First-principles data

r2SCAN+U run on Zn3CoFe8O16 (Cm) finished: formation enthalpy = -1.67 eV per atom
r²SCAN run on ZnGeAsP (I2_12_12_1) finished: Debye velocity v_D = 3.53 km/s, maximum speed of sound in any direction = 5.80 km/s, minimum acoustic velocity v_min over all propagation directions = 2.65 km/s, acoustic impedance Z (polycrystal) = 26.1 MRayl, Cahill–Watson–Pohl κ_L,min at T = 300 K = 0.78 W/(m K)
r2SCAN with the gap of HSE06, with independent particles run on MgOsF6 (R-3) finished: k_film(248 nm) = 0.01, 248 nm refractive index (RI) of the film = 1.68
r2SCAN+rVV10 run on magnetoplumbite-type SrGa12O19 finished: density = 6.20 g cm⁻³, decomposition energy ΔE_d (compound minus competing phases) = -14 meV/atom, atomization energy per atom = 5.13 eV per atom